Simulation summary

* tetragonal BaAc7Sb5Te2Se (P4/mmm, No. 123): r2SCAN+rVV10 crystal density 7.29 g/cm3, decomposition energy (negative if stable) 28 meV atom⁻¹, cohesive energy per atom 4.87 eV atom⁻¹, D(E_F) 0.26 per eV per atom
* orthorhombic lead metaborate (PbB2O4) (Pbcn, No. 60): r2SCAN volume 12.5 Å3/atom